Computed values

crystal, symmetry, system, functional, "theoretical direct gap E_g,dir [eV]"
Cd5SSe4, R3m, +1% biaxial strain in the (001) plane, DFT (PBE), 0.629